Simulation summary

r2SCAN+rVV10//rev-vdW-DF2 predicts that SiCl2 adsorbed on Ru(0001) precovered with 15.7 Si per nm² (1.02 nm² cell) (remark: the same calculation in rev-vdW-DF2 missed its lab check on clean surfaces; the layer is metastable) has a binding energy to the surface (negative if bound) of -2.70 eV and an E_ads − E_ads(clean surface), positive if weaker of 1.20 eV.
r2SCAN+rVV10 predicts that 3-hexyne adsorbed on Mo(110), with half a layer of O in threefold hollows (2×1) (coverage 0.89 per nm², intact) (remark: not checked against measurements; a bond of the surface opens) has a ΔE_ads (negative means binding) of -3.54 eV.
rev-vdW-DF2//r2SCAN+rVV10 gives RuCpEt(CO)2 adsorbed on β-Si3N4(0001) with 6.0 NH2 and 6.0 NH per nm² (coverage 0.67 per nm², intact) (remark: not checked against measurements) a ΔE_ads (negative means binding) of -0.54 eV.
RPBE//rev-vdW-DF2 gives SiBr3N(CH3)2 bound to the Si-terminated (210) face of TiSi (unit cell with b < c < a) (remark: the same calculation in rev-vdW-DF2 missed its lab check) a binding energy to the surface (negative if bound) of 0.22 eV and a formation energy relative to CH4(g), NH3(g), SiH4(g), HBr(g) and H2(g) of 0.15 eV.
RPA+rSE@PBEsol//r2SCAN+rVV10 predicts that HCl adsorbate on a fluorinated α-Al2O3(0001) slab, 15.3 bridging F atoms/nm² (coverage 0.73 per nm², intact) (remark: not checked against measurements) has a ΔE_ads (negative means binding) of -0.13 eV.
HSE06-D3//r2SCAN+rVV10 predicts that RuCp2 adsorbed on amorphous InGaZnO4 with 6.9 OH per nm² (coverage 0.86 per nm², intact) (remark: not checked against measurements; one small patch, and a learned potential made the glass; the surface is metastable, as it has a lower form) has a ΔE_ads (negative means binding) of -1.07 eV.
vdW-DF2 gives TMA on the clean Ag(111) surface (coverage 0.87 per nm², intact) (remark: the same calculation in r2SCAN+rVV10 missed its lab check; counts from the monomer, though the vapour can be largely dimers) a ΔE_ads (negative means binding) of -0.43 eV.
optB88-vdW//rev-vdW-DF2 gives AlH2(iPr-amd) adsorbed on Al/Co-terminated CoAl(110) (iPr-amd: N,N'-diisopropylacetamidinate) (remark: the same calculation in rev-vdW-DF2 missed its lab check) a binding energy to the surface (negative if bound) of -3.86 eV and a formation energy referenced to solid Al and gas-phase CH4, NH3 and H2 of 2.08 eV.
RPBE-D3//r2SCAN+rVV10 predicts that NEt3 adsorbed on hydroxylated monoclinic ZrO2(-111), with 4.5 bridging OH per nm² (coverage 0.75 per nm², intact) (remark: not checked against measurements) has a ΔE_ads (negative means binding) of -0.85 eV.
ωB97M-V//r2SCAN+rVV10 predicts that BCl3 adsorbed on GaN(0001) with OH on 3/4 of the top Ga atoms and H2O on the remaining 1/4 (coverage 0.95 per nm², intact) (remark: not checked against measurements; the slab has an unscreened polarization field; the surface is metastable, as it has a lower form; at best metastable, as a reacted form is lower in r2SCAN+rVV10; a bond of the surface opens) has a ΔE_ads (negative means binding) of -1.65 eV.
HSE06-D3//r2SCAN+rVV10 gives CF4 adsorbate on dimerized Si0.5Ge0.5(100), 2×1 reconstruction, every dimer atom carrying exactly one Cl (coverage 0.82 per nm², intact) (remark: not checked against measurements; one random arrangement of the alloy) a ΔE_ads (negative means binding) of -0.10 eV.
optB88-vdW predicts that SiH(NMe2)3 adsorbed on bare C54-TiSi2(001) (coverage 0.64 per nm², intact) (remark: not checked against measurements; the thin slab distorts; the surface is metastable, as it has a lower form) has a ΔE_ads (negative means binding) of -1.40 eV.
r2SCAN+rVV10//rev-vdW-DF2 predicts that C6H6(ads) on Si-terminated WSi2(112), tetragonal phase (remark: the same calculation in rev-vdW-DF2 missed its lab check) has a binding energy to the surface (negative if bound) of -1.11 eV and a formation energy relative to CH4(g) and H2(g) of 6.16 eV.
rev-vdW-DF2//r2SCAN+rVV10 gives hydroxylated wurtzite ZnO(0001) (5.6 bridging OH per nm²) with adsorbed WF6 (coverage 0.92 per nm², intact) (remark: not checked against measurements; the slab has an unscreened polarization field; a bond of the surface opens) a ΔE_ads (negative means binding) of -2.66 eV.
HSE06-D3//r2SCAN+rVV10 gives O3 on an unpassivated rutile TiO2(110) surface (coverage 0.87 per nm², intact) (remark: the gap nearly closes, so it's sensitive to the cell and method; depends on the slab's thickness) a ΔE_ads (negative means binding) of -0.45 eV.
ωB97M-V//r2SCAN+rVV10 gives AlCl3 adsorbed at the hydroxylated (111) facet of bixbyite-structured In2O3 bearing 3.4 bridging OH groups per nm² (coverage 0.56 per nm², intact) (remark: not checked against measurements; counts from the monomer, though the vapour can be largely dimers; at best metastable, as a reacted form is lower in r2SCAN+rVV10) a ΔE_ads (negative means binding) of -3.32 eV.
HSE06-D3//r2SCAN+rVV10 predicts that AlCl3 on bare Ge(111)-(2×2) featuring adatoms and rest atoms (coverage 0.60 per nm², intact) (remark: the same calculation in r2SCAN+rVV10 missed its lab check; counts from the monomer, though the vapour can be largely dimers) has a ΔE_ads (negative means binding) of -1.89 eV.
rev-vdW-DF2//r2SCAN+rVV10 gives Si2H6 adsorbed on unsupported graphene (coverage 0.77 per nm², intact) (remark: not checked against measurements) a ΔE_ads (negative means binding) of -0.29 eV.
rev-vdW-DF2 predicts that Al/Rh-terminated RhAl(110) with adsorbed CH3CCH (remark: this method missed its lab check) has a binding energy to the surface (negative if bound) of -2.31 eV and a formation energy relative to CH4(g) and H2(g) of 2.52 eV.
ωB97M-V//r2SCAN+rVV10 predicts that Ti(OiPr)4 adsorbed on bare bixbyite Y2O3(111) (coverage 0.52 per nm², intact) (remark: not checked against measurements) has a ΔE_ads (negative means binding) of -3.91 eV.
r2SCAN+rVV10//rev-vdW-DF2 gives CH3Cl adsorbed on Si-terminated CoSi2(111) (remark: the same calculation in rev-vdW-DF2 missed its lab check) a binding energy to the surface (negative if bound) of -0.30 eV and a formation energy E_f with respect to gaseous CH4, HCl and H2 of 0.64 eV.
RPBE-D3//r2SCAN+rVV10 predicts that S on H-saturated Si(100)-2×1 (one H per dimer atom) (coverage 0.85 per nm²) (remark: not checked against measurements; a bond of the surface opens) has a ΔE_ads (negative means binding) of -4.31 eV.
HSE06-D3//r2SCAN+rVV10 gives H2O on clean monoclinic HfO2(-111) (coverage 0.76 per nm², intact) (remark: at best metastable, as a reacted form is lower in r2SCAN+rVV10) a ΔE_ads (negative means binding) of -1.35 eV.
vdW-DF2 predicts that an ethanethiol molecule adsorbed on the clean (110) surface of RuO2 (coverage 0.85 per nm², intact) (remark: the same calculation in r2SCAN+rVV10 missed its lab check; at best metastable, as a reacted form is lower in r2SCAN+rVV10) has a ΔE_ads (negative means binding) of -1.51 eV.
HSE06-D3//r2SCAN+rVV10 predicts that iPrOH adsorbed on 4H-SiC(0001), with one OH on each top Si atom (coverage 1.02 per nm², intact) (remark: not checked against measurements; an idealized termination) has a ΔE_ads (negative means binding) of -0.57 eV.
rev-vdW-DF2//r2SCAN+rVV10 gives CH2 adsorbed on α-quartz SiO2(0001) with 9.7 geminal silanols per nm² (coverage 0.70 per nm², intact) (remark: the same calculation in r2SCAN+rVV10 missed its lab check; at best metastable, as a reacted form is lower in r2SCAN+rVV10) a ΔE_ads (negative means binding) of -1.13 eV.
rev-vdW-DF2 predicts that CH3NH2 adsorbed on Ni/Si-terminated NiSi(010) (axes b < a < c) (remark: this method missed its lab check) has a binding energy to the surface (negative if bound) of -1.43 eV and a formation energy E_f with respect to gaseous CH4, NH3 and H2 of -0.39 eV.
vdW-DF2 predicts that Pt(MeCp)Me3 adsorbed on bare Ir(111) (coverage 0.98 per nm², intact) (remark: the same calculation in r2SCAN+rVV10 missed its lab check) has a ΔE_ads (negative means binding) of -0.74 eV.
RPBE gives atomic F adsorbed on the clean ZrN(100) surface (coverage 0.73 per nm²) (remark: the same calculation in r2SCAN+rVV10 missed its lab check; the program warned about an electronic state) a ΔE_ads (negative means binding) of -5.77 eV and an adsorption energy with respect to 1/2 F2(g) of -4.79 eV.
vdW-DF2 gives PH3 adsorbed on bare β-Mo2N(001) (coverage 0.69 per nm², intact) (remark: the same calculation in r2SCAN+rVV10 missed its lab check; the surface is metastable, as it has a lower form; at best metastable, as a reacted form is lower in r2SCAN+rVV10) a ΔE_ads (negative means binding) of -0.86 eV.
rev-vdW-DF2 predicts that the CH2 adsorption complex on fully NH-terminated TiN(111), the NH sitting in the following N layer positions (coverage 1.08 per nm², intact) (remark: not checked against measurements; an idealized termination; at best metastable, as a reacted form is lower in r2SCAN+rVV10) has a ΔE_ads (negative means binding) of -2.64 eV.
r2SCAN+rVV10 gives SiH4 adsorbed on fluorinated rutile SnO2(110), with 4.7 terminal F and 4.7 bridging F per nm² (coverage 0.78 per nm², intact) (remark: not checked against measurements; depends on the slab's thickness; at best metastable, as a reacted form is lower in r2SCAN+rVV10) a ΔE_ads (negative means binding) of -0.22 eV.